With r2SCAN, we obtain for the Al adatom on Al-terminated D023 Al3Zr(112) (ideal cut, lowest-energy termination) (remark: not checked against measurements; may include the magnetism of the slab's underside) a Vineyard pre-exponential factor of the jump rate across [$\bar{1}$10] of 61 THz and an imaginary frequency of the transition state across [$\bar{1}$10] (absolute value) of 1.9 THz. With r2SCAN, we obtain for the Zr adatom on Si-terminated C49 ZrSi2(021) (ideal cut) (remark: not checked against measurements; a lower path may exist; a lower form of the defect may exist; uses lower magnetic states in which it wasn't relaxed; another, rearranged cut of this plane is lower; this ideal face wouldn't be stable in equilibrium) a Vineyard pre-exponential factor of the jump rate across [100] of 5.1 THz and an imaginary frequency of the transition state across [100] (absolute value) of 1.9 THz. Calculations on the Si adatom on the terminating Si layer of C49-structured TiSi$_{2}$(021) (ideal cut) with r2SCAN (remark: not checked against measurements; another, rearranged cut of this plane is lower; this ideal face wouldn't be stable in equilibrium) yield a Vineyard prefactor for hopping along [100] of 6.6 THz and an imaginary frequency of the transition state for diffusion along [100] (absolute value) of 1.7 THz. With r2SCAN, we obtain for the Cu vacancy on fcc Cu(311) (ideal cut) (remark: not checked against measurements) a Vineyard prefactor for hopping along [0$\bar{1}$1] of 12 THz and an imaginary frequency of the transition state for diffusion along [0$\bar{1}$1] (absolute value) of 1.4 THz. With r2SCAN, we obtain for the Si adatom on Si-terminated fluorite NiSi2(111) (ideal cut, lowest-energy termination) (remark: not checked against measurements; this ideal face wouldn't be stable in equilibrium) an attempt frequency (Vineyard) of 43 THz and an absolute value of the imaginary phonon frequency of the saddle-point configuration of 3.4 THz. Calculations on the Hf adatom on Al-terminated D022 Al3Hf(001) (top atoms shifted to the lowest form found in the cut's own cell) with r2SCAN (remark: not checked against measurements; its lowest form is Hf on Al's site plus Al adatom; uses lower magnetic states in which it wasn't relaxed) yield an attempt frequency (Vineyard) of 3.2 THz and an absolute value of the imaginary phonon frequency of the saddle-point configuration of 0.9 THz. Calculations on Si_ad on Rh/Si-terminated B20-RhSi(100) (ideal cut, lowest-energy termination) with r2SCAN (remark: not checked against measurements) yield a Vineyard attempt frequency (along the slower of two perpendicular surface axes) of 2.7 THz and a magnitude of the saddle's imaginary frequency (along the slower of two perpendicular surface axes) of 1.4 THz. Calculations on a vacancy on the Al sublattice at the Lu-terminated (100) facet of Al$_{2}$Lu (C15) (ideal cut, lowest-energy termination) with r2SCAN (remark: not checked against measurements; its lowest form is Lu vacancy plus Lu on Al's site; uses lower magnetic states in which it wasn't relaxed; this ideal face wouldn't be stable in equilibrium) yield a Vineyard attempt frequency (along the slower of two perpendicular surface axes) of 170 THz and a magnitude of the saddle's imaginary frequency (along the slower of two perpendicular surface axes) of 2.1 THz. Calculations on the Ca vacancy on Ca-terminated CrB-type CaSi(010) (ideal cut, lowest-energy termination) with r2SCAN (remark: not checked against measurements; uses lower magnetic states in which it wasn't relaxed) yield a Vineyard pre-exponential factor of the jump rate across [001] of 10 THz and an imaginary frequency of the transition state across [001] (absolute value) of 2.0 THz. With r2SCAN, we obtain for surface V_Al on RhAl(210) (CsCl prototype, Al termination) (ideal cut, lowest-energy termination) (remark: not checked against measurements) a Vineyard pre-exponential factor of the jump rate across [001] of 36 THz and an imaginary frequency of the transition state across [001] (absolute value) of 5.4 THz. Calculations on the Al monovacancy on the mixed Al–Sc termination of L1_2-ordered Al$_{3}$Sc(211) (ideal cut, lowest-energy termination) with r2SCAN (remark: not checked against measurements; uses lower magnetic states in which it wasn't relaxed) yield a Vineyard prefactor for hopping along [01$\bar{1}$] of 100 THz and an imaginary frequency of the transition state for diffusion along [01$\bar{1}$] (absolute value) of 2.5 THz. Calculations on Ni_ad on Si-terminated NiSi(011) (MnP prototype) (ideal cut, lowest-energy termination) with r2SCAN (remark: not checked against measurements; uses lower magnetic states in which it wasn't relaxed) yield a Vineyard prefactor for hopping along [100] of 7.1 THz and an imaginary frequency of the transition state for diffusion along [100] (absolute value) of 3.1 THz.